{"formula": "hydroxylated m-ZrO2(001) at a bridging OH coverage of 7.5 nm⁻²", "case": "surface O atom (bonded to 2 Zr, and to Hf of the adsorbate; level with the adsorbate-free surface's top heavy atom; one of 2 alike) beside reacted Hf(NMe2)4 (turned into C8H26HfN4 (with H2 from the slab, on O)), 0.93 nm⁻² coverage", "xc": "r2SCAN ΔSCF on r2SCAN+rVV10 geometries", "remark": "its lab check passed, but had no case like this; other products may be lower", "core-level O 1s binding energy (from the vacuum level of the adsorbate-free surface, calibrated to one measured line) [eV]": 534.54, "core-level O 1s binding-energy shift (relative to the substrate's own line) [eV]": -0.48, "initial-state part of the O 1s shift (relative to the substrate's own line) [eV]": -0.57, "final-state (screening) part of the O 1s shift (relative to the substrate's own line) [eV]": 0.09}
{"formula": "the reaction CH3CCHC* → CH2CCHC* + H* on Ir(100)", "xc": "optB88-vdW//rev-vdW-DF2", "remark": "the same calculation in rev-vdW-DF2 missed its lab check", "activation barrier from the adsorbed reactant [eV]": 0.83}
{"formula": "non-crystalline In-Ga oxide of metal composition In:Ga = 1:2", "case": "In atom (bonded to 6 O; 3.27 Å from the defect) at interstitial H (charge +1; as a hydroxyl; nearest metals Ga at 2.3 Å, Ga at 2.4 Å, In at 2.5 Å, Ga at 3.0 Å and In at 3.0 Å)", "xc": "r2SCAN meta-GGA", "remark": "such values missed their lab check, which had only other elements; a learned potential made the glass", "quadrupole coupling C_Q of ¹¹⁵In [MHz]": -121, "field-gradient asymmetry η": 0.60}
{"formula": "gaseous Cu(CH3NC(CH3)NCH2)", "xc": "ωB97M-V//ωB97X-D3(BJ)", "ground-state spin multiplicity": 2}
{"formula": "α-cristobalite SiO2(101) with 4.9 single silanols per nm²", "case": "surface O atom (bonded to Si, and to Zr of the adsorbate; 0.4 Å below the adsorbate-free surface's top heavy atom) beside the adsorbed product of the step O-Zr(NMe2)3* + O → O-Zr(NMe2)2(NMeCH2)* + OH (earlier: Zr(NMe2)4 binds at O-H and loses NMe2 as HNMe2), coverage 0.61 per nm²", "xc": "PBEsol ΔSCF on r2SCAN+rVV10 geometries", "remark": "its lab check passed, but had no case like this; the product may have lower forms", "core-level O 1s binding energy (from the vacuum level of the adsorbate-free surface, calibrated to one measured line) [eV]": 536.20, "core-level O 1s binding-energy shift (relative to the substrate's own line) [eV]": -1.75}
{"formula": "ordered In0.5Al0.5P", "sg": "P-4m2, #115", "case": "tantalum dopant on an indium site", "xc": "HSE06 hybrid DFT", "emission width at 300 K (hole capture at charge 0) [eV]": 0.22}
{"formula": "oxygen monovacancy in the near-interface region of HfO2/SiO2 on (001) Si0.75Ge0.25 under Si-matched in-plane strain", "case": "2.6 Å into the amorphous SiO2 from interface 1, the upper (001) face of Si0.75Ge0.25 against SiO2, total charge 0, reaction: among the atoms of Si-Si + H2O, a step that breaks Si-H and O-H and forms Si-H and O-H", "xc": "RPBE", "remark": "one path at one site in one model; not checked against measurements", "reaction energy (final less initial state) [eV]": -0.02}
{"formula": "zinc monoxide (ZnO)", "case": "defect pair of a sodium dopant on a zinc site and a nitrogen dopant on an oxygen site, charge -1, C3v symmetry, local vibrational mode: the highest of 2, 2-fold degenerate", "xc": "HSE06 at r2SCAN's lattice", "remark": "its lab check passed, but had no case like this", "harmonic wavenumber [cm-1]": 627}
{"formula": "CaAg2", "sg": "Imma, #74", "case": "single-crystalline, (111) top surface, in-plane current with I ⟂ [1-10], specularity parameter p = 0 at all surfaces", "xc": "r2SCAN + a Boltzmann size-effect model", "remark": "not checked against measurements; its bulk resistivity comes from a calculation that missed its lab check", "square-wire resistivity at 295 K (5 nm wide) [μΩ cm]": 38.9, "square-wire resistivity at 295 K (10 nm wide) [μΩ cm]": 23.3, "square-wire resistivity at 295 K (20 nm wide) [μΩ cm]": 15.3}
{"formula": "the product complex of the gas-phase ligand exchange In(CH3)3 + BBr3 → In(CH3)2Br + BBr2CH3", "case": "singlet", "xc": "PW6B95-D3(BJ)//ωB97X-D3(BJ)", "remark": "not checked against measurements", "enthalpy at 298 K relative to the separated reactants [kJ/mol]": -176.8}
{"formula": "I/WSi2(112) (tetragonal, Si termination, W precoverage 18.5 nm⁻²)", "case": "A = 1.24 nm²", "xc": "optB88-vdW//rev-vdW-DF2", "remark": "the same calculation in rev-vdW-DF2 missed its lab check on clean surfaces; the layer is metastable", "adsorption energy (negative if bound) [eV]": -4.35, "change in adsorption energy from the clean surface (positive if weaker) [eV]": -1.59}
{"formula": "α-aluminium oxide", "sg": "R-3c, #167", "case": "defect pair of a vacant oxygen site and a fluorine dopant on an oxygen site, spin magnetic moments of 0 and 1 μB in charge states +1 and 0, respectively, metastable in charge state +1", "xc": "DD-r2SCAN + one-dimensional multiphonon theory with HSE06 coupling", "remark": "from an extrapolated curve; such values missed their lab check badly, and real capture can be far faster", "direct multiphonon capture cross-section at 300 K (electron capture at charge +1) [cm²]": 1.4e-14}